Simulation summary

| Crystal | Space group | System | Method | Result |
|---|---|---|---|---|
| tetragonal HfZr₂Ru₃ | P4/mmm | -4.5% [001] uniaxial strain, lateral dimensions fixed | GGA-PBEsol | density of states within about 0.2 eV of the Fermi level 0.311 states/eV per atom; energy relative to the unstrained cell 41.92 meV/atom; uniaxial stress, positive in tension -18.78 GPa |
| rhombohedral Ir₄P₄Te₃S | R3 | (0001)-plane biaxial strain: +1.5% | BLYP | volume 19.7 Å³/atom |